compound; symmetry; functional; remark; formation energy [eV atom⁻¹]
ZrMoW; Imma; rev-vdW-DF2; doubtful: it includes the strain energy of another functional's geometry; -0.12
tetragonal Ta₄NbC₄ (tantalum niobium carbide); I4/m; DFT (PBEsol); -; -0.69
Ba2ScBiO6; Fm-3m; hybrid DFT (HSE06); -; -2.53
monoclinic Nb₃Mo₂WC₂N₄; Cm; hybrid DFT (HSE06); -; -0.52
stannite Cu2CdSiTe4; I-42m; DFT-LDA; doubtful: it includes the strain energy of another functional's geometry; -0.13
trigonal YbZn₂P₂ (ytterbium zinc phosphide); P3̄m1; DFT-LDA; doubtful: it includes the strain energy of another functional's geometry; -0.81
tetragonal intermetallic MnCo₅Ga₂; I4/mmm; PET-OMat-S (machine-learned potential); -; -0.12
rhombohedral MgIn₂CdCl₆ (magnesium indium cadmium chloride); R3; hybrid DFT (HSE06); -; -1.27
trigonal MgCdBe₂Se₄ (magnesium cadmium beryllium selenide); P3m1; r²SCAN+D3(BJ); -; -0.90
tetragonal intermetallic Ti₂Ru₂In; P4/mbm; PET-OMat-S (machine-learned potential); -; -0.31
LaFeIrSi2; I-4m2; MS-PBEl; doubtful: it includes the strain energy of another functional's geometry; -0.76
orthorhombic MgCd₃S₃Se; Fmm2; DFT (PBEsol); -; -0.73
tetragonal GdSbO₄; I4₁/a; DFT (r2SCAN); -; -2.52
tetragonal intermetallic MoNi₂Cu; P4/mmm; rMS-RPBEl; doubtful: it includes the strain energy of another functional's geometry; 0.01
monoclinic CsK₂Cu₃C₆ (cesium potassium copper carbide); C2/m; optB88-vdW; doubtful: it includes the strain energy of another functional's geometry; 0.17
monoclinic Cu₂HgHfS₃Se; Cm; DFT (r2SCAN); -; -0.73